Computed values

* V_O–H complex near the a-La2O3/a-SiO2 interface, within non-crystalline SiO2, 0.3 Å from interface no. 1: r²SCAN (remark: one site in one model; shallow levels aren't counted; the passivant doesn't stay bonded at the defect; includes a wider rearrangement of the stack; its depth differs with its charge) preferred charge state for a Fermi level at the valence band top of amorphous La2O3 3 e, defect charge state with the Fermi level at the conduction band edge of amorphous La2O3 -1 e
* an O vacancy with added 2 F near the interface of amorphous La2O3 on amorphous HfO2, 0.5 Å into the amorphous HfO2 from interface 1: TASK (remark: one site in one model; shallow levels aren't counted; includes a wider rearrangement of the stack; its depth differs with its charge) preferred charge state for a Fermi level at the valence band top of amorphous La2O3 3 e, defect charge state with the Fermi level at the conduction band edge of amorphous La2O3 0.00 e